Computed values

crystal; symmetry; case; method; hydrolysis reaction energy ΔE for H2Se generation [eV per H₂O]
triclinic BeMgNaScSe5Zn; #1; anion: Se; DFT (r2SCAN); -1.51